ordered AlSe₀.₇₅S₀.₂₅ [Cm], neutral S interstitial (Sᵢ), 32-site supercell by r2SCAN+D3(BJ) → largest host-atom relaxation distance 2.907 Å
Ca2GaSn [Amm2], neutral Ga-on-Sn antisite, 28-atom cell by PBEsol → largest host-atom relaxation distance 0.115 Å
GeSi4 [Cm], neutral Si interstitial, 30-atom cell by PBE → largest host-atom relaxation distance 0.142 Å
cesium dichloroiodide [R3̄m], neutral Cl interstitial (Clᵢ), 32-site supercell by LDA → largest host-atom relaxation distance 0.938 Å
ordered Hf₀.₂₅Ti₀.₂₅Zr₀.₅O₂ [I4̄2m], neutral O vacancy (V_O) (4-fold site), 24-site supercell by PBEsol → largest host-atom relaxation distance 0.230 Å
Hf₂Mo₂C₃ [R3m], neutral O interstitial defect (Oᵢ), 28-site supercell by PBE → largest host-atom relaxation distance 0.187 Å
InSi₂TaO₈ [I4̄m2], neutral O vacancy (V_O) (2-fold site), 36-site supercell by PBE → largest host-atom relaxation distance 0.194 Å
ordered Ga₀.₅In₁.₅O₃ [R3], neutral F interstitial defect (Fᵢ), 40-site supercell by PBEsol → largest host-atom relaxation distance 0.185 Å
silicon carbide [Cmmm], neutral F interstitial defect (Fᵢ), 28-site supercell by PBE+D3(BJ) → largest host-atom relaxation distance 0.393 Å
hcp aluminum [P6₃/mmc], neutral N interstitial defect (Nᵢ), biaxially strained by -2.4% in the (0001) plane, cell of 36 atoms by PBE → largest host-atom relaxation distance 0.180 Å
sulfur [P3₁21], neutral O interstitial defect (Oᵢ), 24-site supercell by PBEsol → largest host-atom relaxation distance 0.814 Å
ordered Cd₀.₅Zn₀.₅S [P3m1], neutral Li interstitial defect (Liᵢ), 36-site supercell by r2SCAN → largest host-atom relaxation distance 0.148 Å
MoSi₄C₅ [P3m1], neutral Si interstitial (Siᵢ), 40-site supercell by PBEsol → largest host-atom relaxation distance 0.381 Å
ZnSiN2 [P3m1], neutral N vacancy (next to 1 Si), 36-atom cell by PBE → largest host-atom relaxation distance 0.269 Å
ordered Sn₀.₂₅Si₀.₇₅ [Pmma], neutral Sn interstitial (Snᵢ), 32-site supercell by PBE → largest host-atom relaxation distance 2.210 Å
ordered CuGa₀.₅Al₀.₅O₂ [P2/m], neutral O interstitial (Oᵢ), 32-site supercell by PBE → largest host-atom relaxation distance 0.310 Å
In₂AlSb₂As [P3m1], neutral O interstitial defect (Oᵢ), 24-site supercell by PBEsol → largest host-atom relaxation distance 0.472 Å
CuAu-ordered GaP₀.₅As₀.₅ [P4̄m2], neutral P interstitial (Pᵢ), 32-site supercell by LDA → largest host-atom relaxation distance 1.087 Å
ilmenite-type MnGeO3 [R-3], neutral O interstitial, 40-atom cell by PBEsol → largest host-atom relaxation distance 0.870 Å
TaNb3N4 [P-6m2], neutral H interstitial, 24-atom cell by PBEsol → largest host-atom relaxation distance 0.058 Å
TaWSe₂Te₂ [P3m1], neutral Te interstitial (Teᵢ), 24-site supercell by rev-vdW-DF2 → largest host-atom relaxation distance 2.320 Å
tin [Fm3̄m], neutral O interstitial defect (Oᵢ), 27-site supercell by PBE → largest host-atom relaxation distance 0.167 Å
GeSi3O8 [Cmmm], neutral O interstitial, 24-atom cell by PBE → largest host-atom relaxation distance 0.692 Å
α-Zr [P63/mmc], neutral Zr interstitial, 36-atom cell by PBEsol → largest host-atom relaxation distance 0.416 Å